| compound | space group | case | method | result |
|---|---|---|---|---|
| intermetallic YPt4Zn | F-43m, #216 | - | r²SCAN | heat of formation -0.8 eV per atom |
| Ca2Ni4GaGe3 (calcium nickel gallium germanide) | P-4m2, #115 | - | r²SCAN | DOS at E_F 0.58 per eV per atom |
| NaLiMnSe2 (sodium lithium manganese selenide) | P3m1, #156 | - | r²SCAN | heat of formation -1.2 eV per atom |
| La4SnCSb | Cmcm, #63 | - | r²SCAN | DOS-weighted average of E − E_F over occupied Sb 5p states -2.59 eV |
| CaRhIrO6 (calcium rhodium iridium oxide) | P-31c, #163 | 193Ir Mössbauer resonance | r²SCAN | δ(Ir) relative to metallic Ir 0.58 mm/s |
| Y3Mg3CuGe2 | P-62m | - | r²SCAN | K_0 72 GPa |
| Pt2CuGe (platinum copper germanide) | Fmmm, #69 | - | r²SCAN | density of states at the Fermi energy including spin-orbit interaction 0.27 per eV per atom |
| Ni5Zn2Sb | I4/mmm | - | r²SCAN | size of the Sb NMR quadrupolar coupling C_Q 15.9 MHz; max. NQR freq. (Sb) 4.77 MHz |
| C9H9NO2 | P-1 | - | r2SCAN + SOC | energy separation of the spin-split valence bands 0.00 meV; valence-band spin-splitting coefficient α 0.00 eV Å; conduction-band spin splitting 0.00 meV; spin-splitting coefficient α for conduction electrons 0.00 eV Å |
| SrFeGe2 (strontium iron germanide) | P21/m, #11 | - | r²SCAN | plasma frequency ω_p 2.07 eV; Fermi-surface rms average of v_F 3.00 ×10⁵ m/s; ρ·λ 38.9 ×10⁻¹⁶ Ω m²; lowest plasma frequency ω_p 1.06 eV; plasma frequency along the direction where it is highest 2.89 eV; ρ × λ (best axis) 21.3 ×10⁻¹⁶ Ω m² |
| AuSb2S2 | P21/m | - | r2SCAN+rVV10 | width of the photon-energy range with hyperbolic dispersion 0.38 eV; interband ε_2 averaged over 800–2500 nm 7.9 |
| Sr3NiInO6 (strontium nickel indium oxide) | C2/c, #15 | - | r2SCAN+U | V_zz(Ni) -6.38 ×10²¹ V/m²; Ni quadrupolar asymmetry parameter η_Q 0.25; size of the Ni NMR quadrupolar coupling C_Q 25.0 MHz; max. NQR freq. (Ni) 12.6 MHz; V_zz(In) -11.9 ×10²¹ V/m²; In quadrupolar asymmetry parameter η_Q 0.23 |